Calculations on a surface Zr atom (bonded to 4 O, and to 2 O of the adsorbate; 0.8 Å below the adsorbate-free surface's top heavy atom) beside reacted acetylacetone (enol) (split into C5H7O2 (on Zr) and H (on O)) on bare monoclinic ZrO2(001) (coverage 0.93 per nm²) with r2SCAN ΔSCF on r2SCAN+rVV10 geometries (remark: its lab check passed, but had no case like this; the surface is metastable, as it has a lower form; other products may be lower; less sure for a transition metal in a compound) yield a core-level Zr 3d5/2 binding-energy shift (relative to the substrate's own line) of -0.03 eV, an initial-state part of the Zr 3d5/2 shift (relative to the substrate's own line) of -0.22 eV and a final-state (screening) part of the Zr 3d5/2 shift (relative to the substrate's own line) of 0.19 eV.